Calculated properties

Calculations on Ge on Zr's site next to Ta on Zr's site in monoclinic ZrO2 (P21/c) (charge 0, spin 1/2, about C1 symmetry, nucleus: Ta with 7 O at 1.96 to 2.25 Å, part of the defect, 3.89 Å from the atom with the most spin) with DD-PBE0 on HSE06 geometries (remark: this charge is never the stable one) yield a net spin on the atom (in its Voronoi cell) of 0.008 electrons. Calculations on the Sc-vacancy pair (ScSi–VC) in 4H-SiC (4H polytype, charge 0, spin 1/2, on the hexagonal site of C and the quasi-cubic site of Si, about Cs symmetry, nucleus: Si with 4 C at 1.88 to 1.91 Å, 3.0 Å from the atom with the most spin) with DD-PBE0 on HSE06 geometries yield a net spin on the atom (in its Voronoi cell) of 0.023 electrons. Calculations on the F-Ti pair (FO–TiGa) in monoclinic Ga2O3 (charge +1, spin 1/2, on the O site with 3 Ga at a mean 1.91 Å and the Ga site with 6 O at a mean 2.00 Å, about C1 symmetry, nucleus: F with 1 Ga at 1.93 Å and 1 Ti at 2.14 Å, part of the defect, 2.14 Å from the atom with the most spin) with r²SCAN on HSE06 geometries yield a net spin on the atom (in its Voronoi cell) of 0.021 electrons. With HSE06, we obtain for F on O's site next to Y on Zr's site in HfZrO4 (Pc) (polar orthorhombic phase, Hf and Zr in alternate (001) planes, charge -1, spin 1/2, on the O site with 1 Hf and 2 Zr at a mean 2.11 Å, about C1 symmetry, nucleus: Hf with 7 O at 2.05 to 2.25 Å, 3.24 Å from the atom with the most spin) (remark: this charge is never the stable one) a net spin on the atom (in its Voronoi cell) of 0.067 electrons, a net p spin on the atom (in its PAW sphere) of 0.001 electrons and a net d spin on the atom (in its PAW sphere) of 0.053 electrons. Calculations on the Au-Mn pair (Au_Si–Mn_i) in c-Si (charge -1, spin 5/2, about C3v symmetry, nucleus: Au with 4 Si at 2.33 to 2.43 Å and 1 Mn at 2.52 Å, part of the defect, 2.52 Å from the atom with the most spin) with r²SCAN on HSE06 geometries (remark: sensitive to the k-mesh) yield a net spin on the atom (in its Voronoi cell) of 0.055 electrons. Calculations on a P-vacancy complex (PGe–VGe) in Ge-I (at the measured lattice, charge -2, spin 1/2, about Cs symmetry, nucleus: Ge with 4 Ge at 2.46 to 2.51 Å, 4.43 Å from the atom with the most spin, mean of 2 alike) with DD-PBE0 on HSE06 geometries (remark: probably depends on the cell's size; sensitive to the k-mesh) yield a net spin on the atom (in its Voronoi cell) of 0.014 electrons. Calculations on a Si vacancy defect (VSi) in tetragonal ZrSiO4 (I4_1/amd) (charge 0, spin 1, about C1 symmetry, nucleus: Si with 4 O at 1.62 to 1.64 Å, 3.07 Å from the atom with the most spin) with DD-PBE0 on HSE06 geometries (remark: a lower, rearranged state exists; the state is in doubt) yield a net spin on the atom (in its Voronoi cell) of 0.000 electrons. Calculations on the S-Ta pair (SO–TaHf) in monoclinic HfO2 (charge 0, spin 1/2, on the O site with 3 Hf at a mean 2.08 Å, about C1 symmetry, nucleus: Hf with 7 O at 2.04 to 2.24 Å, 3.35 Å from the atom with the most spin) with HSE06 yield a net spin on the atom (in its Voronoi cell) of 0.010 electrons, a net s spin on the atom (in its PAW sphere) of 0.001 electrons and a net d spin on the atom (in its PAW sphere) of 0.009 electrons. With HSE06, we obtain for a substitutional Hg impurity at the Sn site (HgSn) in rutile SnO2 (charge -1, spin 1/2, about C2h symmetry, nucleus: Sn with 6 O at 2.03 to 2.08 Å, 3.74 Å from the atom with the most spin, mean of 4 alike) a net spin on the atom (in its Voronoi cell) of 0.001 electrons, a net s spin on the atom (in its PAW sphere) of -0.001 electrons, a net d spin on the atom (in its PAW sphere) of 0.003 electrons and a net f spin on the atom (in its PAW sphere) of 0.001 electrons. Calculations on the Si-vacancy pair (SiAl–VAl) in wurtzite AlN (P6_3mc) (charge +1, spin 3/2, about C1 symmetry, nucleus: Al with 4 N at 1.87 to 1.89 Å, 1.87 Å from the atom with the most spin) with HSE06 (remark: the ground state is unsure) yield a net spin on the atom (in its Voronoi cell) of 0.002 electrons, a net s spin on the atom (in its PAW sphere) of -0.003 electrons, a net p spin on the atom (in its PAW sphere) of -0.005 electrons and a net d spin on the atom (in its PAW sphere) of 0.005 electrons. Calculations on the F-La pair (FO–LaHf) in hafnon (HfSiO4) (charge -1, spin 1/2, about Cs symmetry, nucleus: F with 1 Si at 1.85 Å, 1 Hf at 2.37 Å and 1 La at 2.42 Å, part of the defect, 1.85 Å from the atom with the most spin) with HSE06 (remark: this charge is never the stable one) yield a net spin on the atom (in its Voronoi cell) of 0.000 electrons. Calculations on a substitutional Pt impurity at the Ga site (PtGa) in zinc-blende GaP (F-43m) (charge -2, spin 1/2, about Cs symmetry, nucleus: P with 4 Ga at 2.35 to 2.38 Å, 5.88 Å from the atom with the most spin) with HSE06 yield a net spin on the atom (in its Voronoi cell) of 0.013 electrons, a net s spin on the atom (in its PAW sphere) of 0.002 electrons and a net p spin on the atom (in its PAW sphere) of 0.006 electrons. Calculations on a substitutional Tc impurity at the Si site (TcSi) in beta-Si3N4 (P6_3/m) (charge +2, spin 1/2, about Cs symmetry, nucleus: Si with 4 N at 1.70 to 1.81 Å, 3.09 Å from the atom with the most spin, mean of 2 alike) with r²SCAN on HSE06 geometries yield a net spin on the atom (in its Voronoi cell) of 0.008 electrons. Calculations on antisite In on the P sublattice (InP) in zinc-blende InP (F-43m) (charge +2, spin 1, about C3v symmetry, nucleus: In with 4 In at 2.85 to 3.34 Å, part of the defect and with the most spin) with DD-PBE0 on HSE06 geometries (remark: the ground state is unsure) yield a net spin on the atom (in its Voronoi cell) of 0.609 electrons. With r²SCAN on HSE06 geometries, we obtain for an Ag substitutional (AgC) in cubic diamond (C) (charge 0, spin 3/2, about Td symmetry, nucleus: C with 4 C at 1.49 to 1.56 Å, 2.58 Å from the atom with the most spin, mean of 12 alike) a net spin on the atom (in its Voronoi cell) of 0.003 electrons. With PBEsol on HSE06 geometries, we obtain for a substitutional Sb impurity at the La site (SbLa) in hexagonal La2O3 (charge -1, spin 1/2, about Cs symmetry, nucleus: La with 7 O at 2.34 to 2.77 Å, 4.03 Å from the atom with the most spin, mean of 2 alike) (remark: this charge is never the stable one) a net spin on the atom (in its Voronoi cell) of 0.010 electrons. With r²SCAN on HSE06 geometries, we obtain for the As-Be pair (AsGa–BeGa) in zinc-blende GaAs (charge 0, spin 1/2, about Cs symmetry, nucleus: Ga with 4 As at 2.45 to 2.46 Å, 10.14 Å from the atom with the most spin) a net spin on the atom (in its Voronoi cell) of 0.011 electrons. With r²SCAN on HSE06 geometries, we obtain for a substitutional Mn impurity at the Ti site (MnTi) in rutile TiO2 (charge +1, spin 2, about C1 symmetry, nucleus: Ti with 6 O at 1.91 to 2.07 Å, 2.92 Å from the atom with the most spin, mean of 2 alike) (remark: a lower, rearranged state exists) a net spin on the atom (in its Voronoi cell) of 0.001 electrons. With HSE06, we obtain for the Hf-Mg pair (HfAl–MgAl) in alpha-Al2O3 (charge -1, spin 1/2, about C3 symmetry, nucleus: Hf with 6 O at 2.05 to 2.14 Å, part of the defect and with the most spin) a net spin on the atom (in its Voronoi cell) of 0.622 electrons, a net s spin on the atom (in its PAW sphere) of 0.006 electrons, a net p spin on the atom (in its PAW sphere) of 0.007 electrons and a net d spin on the atom (in its PAW sphere) of 0.556 electrons. With DD-PBE0 on HSE06 geometries, we obtain for a substitutional Tc impurity at the Ga site in monoclinic InGaZnO4 (P2/m, No. 10) (Ga and Zn ordered in rows, charge +1, spin 3/2, about Cs symmetry, nucleus: Tc with 5 O at 1.89 to 2.09 Å, part of the defect and with the most spin) a net spin on the atom (in its Voronoi cell) of 2.333 electrons. Calculations on the Ag-Li pair (AgZn–LiZn) in wurtzite ZnO (P6_3mc) (charge 0, spin 1, about Cs symmetry, nucleus: Ag with 4 O at 2.10 to 2.12 Å, part of the defect and with the most spin) with HSE06 yield a net spin on the atom (in its Voronoi cell) of 0.590 electrons, a net s spin on the atom (in its PAW sphere) of -0.015 electrons, a net p spin on the atom (in its PAW sphere) of 0.014 electrons, a net d spin on the atom (in its PAW sphere) of 0.568 electrons and a net f spin on the atom (in its PAW sphere) of 0.001 electrons.